Task: estimate the DFT (r2SCAN) result for LuCu3S3 (R-3).
Answer: field gradient Vzz (Lu) 1.61 ×10²¹ V/m², field gradient's asymmetry (Lu) 0.00, quadrupole coupling size (Lu) 136 MHz, highest NQR line (Lu) 29.1 MHz, field gradient Vzz (Cu) 1.18 ×10²¹ V/m² and field gradient's asymmetry (Cu) 0.65

Q: What does DFT (r2SCAN) give for CrFe (P4/nmm)?
A: The volume is 12.4 Å³/atom.

Task: estimate the DFT (r2SCAN) result for TiNi3Ga2 (P-3m1).
Answer: bulk modulus 180 GPa

Q: What does DFT (r2SCAN) give for Ta2NiRh2 (Cmc21)?
A: The mean Bader charge (Ta) is 1.40 e, the mean Bader charge (Ni) is -0.49 e and the mean Bader charge (Rh) is -1.16 e.